## Cu(001) on CdF2(111) (fluorite structure)
r2SCAN+rVV10 results
interfacial distance: 1.98 Å

## RuAl(110)/YOF(0001) interface
r2SCAN+rVV10 results
interfacial distance: 2.23 Å

## Sr(111)/Ta-ended TaB2(0001) interface
r2SCAN+rVV10 results
interfacial distance: 3.00 Å

## TiAl(101)/NiSi2(111) interface
r2SCAN+rVV10 results
interfacial distance: 2.02 Å

## Pt(001)/ZrSiO4(100) interface
r2SCAN+rVV10 results
interfacial distance: 1.88 Å

## Al3Sc(111)/HfGeO4(001) interface
r2SCAN+rVV10 results
interfacial distance: 1.11 Å

## Ir(001)/SrO(110) interface
r2SCAN+rVV10 results
interfacial distance: 2.41 Å

## In(101)/tetragonal zirconia-type HfO2(001) interface
r2SCAN+rVV10 results
interfacial distance: 2.48 Å

## K(110)/Sc2O3(110) interface
r2SCAN+rVV10 results
interfacial distance: 2.27 Å

## Pd(001) on CdF2(110) (fluorite structure)
r2SCAN+rVV10 results
interfacial distance: 2.27 Å

## Au(001)/α-cristobalite-type SiO2(101) interface
r2SCAN+rVV10 results
interfacial distance: 2.54 Å

## Pd(001)/Sc2Si2O7(110) interface
r2SCAN+rVV10 results
interfacial distance: 1.93 Å

## Ru(0001) on RuB2(210) (ruthenium diboride structure)
r2SCAN+rVV10 results
interfacial distance: 1.42 Å

## CuAu(101)/GaN(11−20) interface
r2SCAN+rVV10 results
interfacial distance: 2.11 Å

## Nb(110) on ZrO2(110) (polar orthorhombic hafnia structure)
r2SCAN+rVV10 results
interfacial distance: 1.51 Å

## Bi(0001)/PbWO4(001) interface
r2SCAN+rVV10 results
interfacial distance: 2.65 Å